First-principles data

Calculations on CoH(PF3)4 on CoSi2(111) with Si termination and an I precoverage of 4.7 per nm² (A = 1.49 nm²) with rev-vdW-DF2 yield a maximum Co-P bond length within the adsorbate of 2.07 Å, a maximum F-P bond length within the adsorbate of 1.58 Å and a Co–H bond distance in the adsorbate of 1.50 Å.